Within r2SCAN+rVV10, a P_O center in MoOCl4 (space group I4) (1 in 4) is found to have a substitutional energy of 4.99 eV.
Hf4GeC2P (space group P-6m2) was studied in PET-OMat-S (machine-learned potential), where its elastic constant C44 equals 134.0 GPa, its ν_VRH equals 0.230, its v_L (polycrystal) equals 5.239 km/s, its shear sound speed (polycrystalline) equals 3.101 km/s and its Debye temperature derived from elastic moduli equals 409.2 K.
Within DD-RSH-CAM, a K_Sr center in SrPdF4 (space group I4/mcm) (1 in 4) is found to have a calculated largest energy gap near the Fermi level of 3.978 eV, a calculated energy of the lowest unoccupied state relative to the highest occupied state of 0.000 eV, a total spin moment per cell of 1 Bohr magnetons and a largest on-site spin moment of 0.392 Bohr magnetons.
Within HSE06 hybrid DFT, Au substituting for Sc in wolframite-type ScTaO4 (space group P2/c) (1 in 4) is found to have a lattice parameter along the a axis of 4.800 Å, a lattice parameter b of 5.725 Å, a unit cell dimension c of 5.136 Å, a mean dopant–neighbour distance over the 6 closest atoms of 2.166 Å and a change in average atomic volume of 1.231 %.
Within r2SCAN meta-GGA, ordered Ba0.8Sr0.2Zn (space group P4/mmm) is found to have a volume per atom of 32.9 Å³ per atom.
Ti3Mo3Ge2Si (space group P-62m) was studied in DFT-LDA, where its DOS within ~0.2 eV of E_F equals 0.851 states/eV per atom.
Within HSE12s, Ti12ZnGa3 (space group P4/mmm) is found to have a DOS within ~0.4 eV of E_F of 0.821 states/eV per atom.
Within HSE06 hybrid DFT, a neutral V_Pd center in Ta2PdSe6 (space group C2/m) (45-atom cell) is found to have a DOS within ~0.4 eV of E_F of 0.188 states/eV per atom.
ordered CdSe0.4S0.2Te0.4 (space group Imm2) was studied in HSE06 hybrid DFT, where its Cd5S3Te2–Cd5Se3Te2 mixing energy (Imm2 endmembers as reference) equals 1.900 meV atom⁻¹.
The (100) surface of Fe2Pt2Ni3 (space group C2/m) (8.1 Å film) was studied in DFT (PBEsol), where its DOS within ~0.2 eV of E_F equals 1.046 states/eV per atom, its near-E_F spin polarization equals -58.94 % and its largest on-site spin moment equals 3.019 Bohr magnetons.
A slab cut parallel to the (110) plane of LaAgCu (about 8 Å thick (on the ordered crystal's own axes)) was studied in BEEF-vdW, where its DOS within ~0.2 eV of E_F equals 0.833 states/eV per atom.
Within DFT (PBEsol), a Mg_Ni center in ZrNi2Si2 (space group I4/mmm) (1 in 10) is found to have a DOS within ~0.4 eV of E_F of 0.499 states/eV per atom.